DFT results

cubic ammonium hexafluorosilicate (Fm3̄m); r2SCAN, with a whole hole; σ_abs at the first N K-edge XAS peak (FCH) 8.240 Mb; N K-edge first-peak energy with a full core hole 406.6 eV; first inflection point of the N K-edge with a full core hole 406.1 eV; photon energy of the most intense N 1s NEXAFS resonance with a full core hole 406.6 eV
wurtzite ammonium fluoride; r2SCAN, with a whole hole; σ_abs at the first N K-edge XAS peak (FCH) 4.495 Mb; N K-edge first-peak energy with a full core hole 406.5 eV; first inflection point of the N K-edge with a full core hole 404.0 eV; photon energy of the most intense N 1s NEXAFS resonance with a full core hole 406.5 eV